Calculated properties

Calculations on S replacing O (SO) in anti-ThCr2Si2-type BiLa2O2 (1 in 10) with SevenNet-l3i5 (machine-learned potential) yield a substitution energy E_sub of 3.58 eV. With HSE, we obtain for Mn replacing Mg (MnMg) in Zn2Au4LaMg (R-3m) (1 in 4) a substitution energy E_sub of 0.47 eV. Calculations on In substituting for Cd (4-fold site) in NaCd4As3 (R-3m) (1 in 16) with r²SCAN yield a substitution energy E_sub of 0.33 eV. With PET-OMat-S+D3(BJ) (machine-learned potential), we obtain for Cl replacing Se (ClSe) (6-fold site) in Sb2Se2Te (R3m) (1 in 14) a substitution energy E_sub of -0.70 eV. With DFT-LDA, we obtain for Bi substituting for Ti in TiS (P63/mmc) (1 in 18) (remark: doubtful: it includes the strain energy of another functional's geometry) a substitution energy E_sub of 6.44 eV. With PET-OMAD-S (machine-learned potential), we obtain for Nb substituting for Hf in CaY2HfP4 (P2/m) (1 in 4) a substitution energy E_sub of 1.58 eV. Calculations on Ca replacing Nb (CaNb) in Cr3Si-type Nb3Si (1 in 24) with HSE yield a substitution energy E_sub of 2.58 eV. With r²SCAN+rVV10, we obtain for As substituting for Ge in Ti4Co7Ge6 (Im-3m) (1 in 12) a substitution energy E_sub of -0.11 eV. Calculations on Si replacing P (SiP) in Ag2HPS4 (P1) (1 in 4) with PET-OMat-S (machine-learned potential) yield a substitution energy E_sub of -0.75 eV. With PET-OMat-S (machine-learned potential), we obtain for Zr replacing Ac (ZrAc) in ScAcO3 (Imma) (1 in 8) a substitution energy E_sub of 1.84 eV. Calculations on Ga replacing In (GaIn) in Al2InAs3 (Cc) (1 in 8) with PET-OMat-S (machine-learned potential) yield a substitution energy E_sub of -0.16 eV. Calculations on K substituting for Sr in SrMg6Al2 (P4/mmm) (1 in 4) with HSE yield a substitution energy E_sub of 1.55 eV.